Simulation summary

HSE06 predicts that a thin film exposing the (001) face of YAuSi (≈12-Å-thick layer with the outermost Y substituted by La, indices in the ordered crystal's lattice basis) has an E_vac − EF of 2.48 eV.